{"formula": "rock-salt InN", "sg": "Fm-3m", "xc": "GGA-PBE", "formation energy [eV per atom]": 0.31, "observed": "InN (wurtzite, P63mc): formation enthalpy = -4.6 kcal/mol (298 K)"}